{"compound": "BPSG (Si₂₈B₆P₄O₇₅ model, Si:B:P = 14:3:2)", "system": "reaction P=O + H2O → P(OH)-OH of one molecule with one P=O bond, at one 1.46 Å bond picked for a low product, with the attacked P bonded to 4 O, and the double bond's O to 1 P", "method": "r²SCAN+rVV10", "remark": "the glass is a bond-switching model; other bonds change too", "zero-point correction to the energy of the molecule beside the bond before it reacts (relative to the free gas and the empty glass) [eV]": 0.15, "zero-point correction to the reaction energy (from the free gas and the empty glass) [eV]": 0.14}
{"compound": "hydrogenated amorphous silicon carbon nitride (SiCN:H) with 39 at.% H (model composition Si₃₆N₂₂C₂₈H₅₄)", "system": "reaction Si-N + NH3 → Si-NH2 + H-N of one molecule with one Si-N bond, at one 1.77 Å bond picked as typical, with the attacked Si bonded to 1 N and 3 C, and the leaving N to 3 Si at angles of 113° and 119° to the bond", "method": "r²SCAN+rVV10", "remark": "the glass is a bond-switching model", "zero-point correction to the energy of the molecule beside the bond before it reacts (relative to the free gas and the empty glass) [eV]": 0.04, "zero-point correction to the reaction energy (from the free gas and the empty glass) [eV]": 0.06}
{"compound": "SiO₂ in non-crystalline form", "system": "reaction Si-O + CH3OH → Si-OCH3 + H-O of one molecule with one Si-O bond, at one 1.64 Å bond picked for a low transition state, with the attacked Si bonded to 4 O, and the leaving O to 2 Si at an angle of 128° to the bond", "method": "r²SCAN+rVV10", "remark": "a learned potential made the glass", "zero-point correction to the energy of the molecule beside the bond before it reacts (relative to the free gas and the empty glass) [eV]": 0.08, "zero-point correction to the transition-state energy (relative to the free gas and the empty glass) [eV]": -0.02, "zero-point correction to the reaction energy (from the free gas and the empty glass) [eV]": 0.07}
{"compound": "ZrO₂ in non-crystalline form", "system": "reaction Zr-O + H2O → Zr-OH + H-O of one molecule with one Zr-O bond, at one 2.01 Å bond picked for a low transition state, with the attacked Zr bonded to 7 O, and the leaving O to 2 Zr at an angle of 150° to the bond", "method": "r²SCAN+rVV10", "remark": "a learned potential made the glass; other bonds change too", "zero-point correction to the energy of the molecule beside the bond before it reacts (relative to the free gas and the empty glass) [eV]": 0.09}
{"compound": "organosilicate glass (SiCOH) with CH2 as a quarter of its bridges (modelled as Si32C16O48H32)", "system": "reaction Si-O + HF → Si-F + H-O of one molecule with one Si-O bond, at one 1.63 Å bond picked as typical, with the attacked Si bonded to 4 O, and the leaving O to 2 Si at an angle of 128° to the bond", "method": "r²SCAN+rVV10", "remark": "the glass is a bond-switching model", "zero-point correction to the energy of the molecule beside the bond before it reacts (relative to the free gas and the empty glass) [eV]": 0.08, "zero-point correction to the transition-state energy (relative to the free gas and the empty glass) [eV]": 0.02, "zero-point correction to the reaction energy (from the free gas and the empty glass) [eV]": 0.11}
{"compound": "a-SiOₓ (x = 1.5, Si₄₄O₆₆ model)", "system": "reaction Si-Si + H2O → Si-OH + H-Si of one molecule with one Si-Si bond, at one 2.31 Å bond picked as typical, with the attacked Si bonded to 1 O and 3 Si, and the leaving Si to 3 O and 1 Si at angles of 105°, 111° and 116° to the bond", "method": "r²SCAN+rVV10", "remark": "the glass is a bond-switching model", "zero-point correction to the energy of the molecule beside the bond before it reacts (relative to the free gas and the empty glass) [eV]": 0.08, "zero-point correction to the reaction energy (from the free gas and the empty glass) [eV]": 0.08}
{"compound": "porous organosilicate glass (SiCOH) with two methyl groups to three Si (modelled as Si27C18O45H54)", "system": "reaction Si-CH3 + H2O → Si-OH + CH4 of one molecule with one Si-CH3 bond, at one 1.84 Å bond picked as typical, with the attacked Si bonded to 3 O and 1 C, and the leaving C to 3 H and 1 Si at angles of 110°, 111° and 111° to the bond", "method": "r²SCAN+rVV10", "remark": "the glass is a bond-switching model", "zero-point correction to the energy of the molecule beside the bond before it reacts (relative to the free gas and the empty glass) [eV]": 0.07, "zero-point correction to the transition-state energy (relative to the free gas and the empty glass) [eV]": -0.03, "zero-point correction to the reaction energy (from the free gas and the empty glass, with the by-product removed to the gas) [eV]": 0.02}
{"compound": "hydrogenated amorphous silicon nitride (SiN:H) with 20% H (modelled as Si44N62H26)", "system": "reaction Si-H + CH3OH → Si-OCH3 + H2 of one molecule with one Si-H bond, at one 1.47 Å bond picked for a low transition state, with the attacked Si bonded to 1 H and 3 N, and the leaving H to 1 Si", "method": "r²SCAN+rVV10", "remark": "the glass is a bond-switching model", "zero-point correction to the energy of the molecule beside the bond before it reacts (relative to the free gas and the empty glass) [eV]": 0.04, "zero-point correction to the transition-state energy (relative to the free gas and the empty glass) [eV]": -0.10, "zero-point correction to the reaction energy (from the free gas and the empty glass, with the by-product removed to the gas) [eV]": -0.18}
{"compound": "amorphous carbon-doped silicon oxide (SiCOH) with a methyl/Si molar ratio of unity (represented by Si₂₂C₂₂O₃₃H₆₆)", "system": "reaction Si-O + NH3 → Si-NH2 + H-O of one molecule with one Si-O bond, at one 1.63 Å bond picked for a low transition state, with the attacked Si bonded to 3 O and 1 C, and the leaving O to 2 Si at an angle of 140° to the bond", "method": "r²SCAN+rVV10", "remark": "the glass is a bond-switching model; other bonds change too", "zero-point correction to the energy of the molecule beside the bond before it reacts (relative to the free gas and the empty glass) [eV]": 0.13}
{"compound": "amorphous SiO2 with one OH group to six Si (modelled as Si36O75H6)", "system": "reaction Si-O + HCl → Si-Cl + H-O of one molecule with one Si-O bond, at one 1.61 Å bond picked for a low transition state, with the attacked Si bonded to 4 O, and the leaving O to 2 Si at an angle of 140° to the bond", "method": "r²SCAN+rVV10", "remark": "the glass is a bond-switching model", "zero-point correction to the energy of the molecule beside the bond before it reacts (relative to the free gas and the empty glass) [eV]": 0.04, "zero-point correction to the reaction energy (from the free gas and the empty glass) [eV]": 0.13}
{"compound": "hydrogenated amorphous silicon carbon nitride (SiCN:H) with 21 at.% H (model composition Si₄₆N₃₂C₂₆H₂₈)", "system": "reaction Si-H + H2O → Si-OH + H2 of one molecule with one Si-H bond, at one 1.46 Å bond picked as typical, with the attacked Si bonded to 1 H and 3 N, and the leaving H to 1 Si", "method": "r²SCAN+rVV10", "remark": "the glass is a bond-switching model; other bonds change too; this glass's gap and easiest reactions may be those of defects", "zero-point correction to the energy of the molecule beside the bond before it reacts (relative to the free gas and the empty glass) [eV]": 0.11}
{"compound": "Si₃₂P₄O₇₄ model of phosphosilicate glass with one phosphorus atom per eight silicon atoms", "system": "reaction Si-O + HF → Si-F + H-O of one molecule with one Si-O bond, at one 1.6 Å bond picked as typical, with the attacked Si bonded to 4 O, and the leaving O to 2 Si at an angle of 156° to the bond", "method": "r²SCAN+rVV10", "remark": "the glass is a bond-switching model", "zero-point correction to the energy of the molecule beside the bond before it reacts (relative to the free gas and the empty glass) [eV]": 0.07, "zero-point correction to the transition-state energy (relative to the free gas and the empty glass) [eV]": 0.04, "zero-point correction to the reaction energy (from the free gas and the empty glass) [eV]": 0.10}